L11 CuNi [R-3m]; PBE (remark: doubtful: it includes the strain energy of another functional's geometry); energy of formation: 0.03 eV per atom
ordered InSe0.5S0.5 [C2/m], sheet, 1 layer; PBE+D3(BJ); energy of formation: -0.37 eV per atom